Simulation summary

Ta3B4 (space group #71), crystal structure from r²SCAN, cell edges a, b, c in order of increasing length by PBEsol -> mean Fermi velocity 7.72 ×10⁵ m/s
the gas-phase dissociative ionization e⁻ + CF3CH=CHCF3 → CF3CHCHCF2⁺ + F + 2 e⁻, parent molecule: (E)-1,1,1,4,4,4-hexafluoro-2-butene by PBE0-D3(BJ)//ωB97X-D3(BJ) -> thermochemical threshold energy at 0 K 12.88 eV